Computed values

Calculations on CaCs2Sb2Sr [P-4m2] with r2SCAN + spin-orbit coupling yield a magnitude of the valence-band spin splitting of 0.00 meV and a CB spin splitting of 0.00 meV.
Calculations on Fr2K4O5Zn2 [C2/m] with r2SCAN + spin-orbit coupling yield a magnitude of the valence-band spin splitting of 0.00 meV, a VB spin-splitting coefficient α of 0.00 eV Å, a CB spin splitting of 0.00 meV and a spin-splitting coefficient αCB of 0.00 eV Å.
Calculations on K2B4O7 (potassium tetraborate) [P-1] with r2SCAN + spin-orbit coupling yield a magnitude of the valence-band spin splitting of 0.00 meV, a VB spin-splitting coefficient α of 0.00 eV Å, a CB spin splitting of 0.00 meV and a spin-splitting coefficient αCB of 0.00 eV Å.
Calculations on Br3FrK2 [P-3m1] with r2SCAN + spin-orbit coupling yield a magnitude of the valence-band spin splitting of 0.00 meV, a VB spin-splitting coefficient α of 0.00 eV Å, a CB spin splitting of 0.00 meV and a spin-splitting coefficient αCB of 0.00 eV Å.
Calculations on C4H6CuN3 [I-42d] with r2SCAN + spin-orbit coupling yield a magnitude of the valence-band spin splitting of 0.00 meV and a CB spin splitting of 0.00 meV.
With r2SCAN + spin-orbit coupling, we obtain for C10H6N2O4 [P-1] a magnitude of the valence-band spin splitting of 0.00 meV, a VB spin-splitting coefficient α of 0.00 eV Å, a CB spin splitting of 0.00 meV and a spin-splitting coefficient αCB of 0.00 eV Å.
With r2SCAN + spin-orbit coupling, we obtain for CaGaSc [Pnma] a magnitude of the valence-band spin splitting of 0.00 meV, a VB spin-splitting coefficient α of 0.00 eV Å, a CB spin splitting of 0.00 meV and a spin-splitting coefficient αCB of 0.00 eV Å.
Calculations on LaAcO2Te [I4mm] with r2SCAN + spin-orbit coupling yield a magnitude of the valence-band spin splitting of 0.00 meV, a CB spin splitting of 0.00 meV and a spin-splitting coefficient αCB of 0.07 eV Å.
With r2SCAN + spin-orbit coupling, we obtain for BF4H3O [P-1] a magnitude of the valence-band spin splitting of 0.00 meV, a VB spin-splitting coefficient α of 0.00 eV Å, a CB spin splitting of 0.00 meV and a spin-splitting coefficient αCB of 0.00 eV Å.
Calculations on Ba4ScWReO12 [R3m] with r2SCAN + spin-orbit coupling yield a magnitude of the valence-band spin splitting of 0.00 meV, a CB spin splitting of 19 meV and a spin-splitting coefficient αCB of 0.09 eV Å.
Calculations on BaPbF6 (barium hexafluoroplumbate) [R-3] with r2SCAN + spin-orbit coupling yield a magnitude of the valence-band spin splitting of 0.00 meV, a VB spin-splitting coefficient α of 0.00 eV Å, a CB spin splitting of 0.00 meV and a spin-splitting coefficient αCB of 0.00 eV Å.
With r2SCAN + spin-orbit coupling, we obtain for Cu3Mg2O6Sb [R-3c] a magnitude of the valence-band spin splitting of 0.00 meV, a VB spin-splitting coefficient α of 0.00 eV Å, a CB spin splitting of 0.00 meV and a spin-splitting coefficient αCB of 0.00 eV Å.